{"formula": "β-gallium oxide", "sg": "C2/m", "case": "Cd incorporated on the Ga sublattice, octahedral Ga site, charge -1, no free-carrier scattering, 1e20 defects/cm³, 300 K, relaxation-time approximation", "xc": "PBEsol (partly with r2SCAN force constants) + T-matrix and Boltzmann transport", "remark": "the same calculation in r2SCAN missed its lab check on dopants that give free carriers; the defect's scattering is probably a little low", "frequency below which phonons carry 50% of the heat [THz]": 2.0, "phonon mean free path at 50% cumulative thermal conductivity [nm]": 67}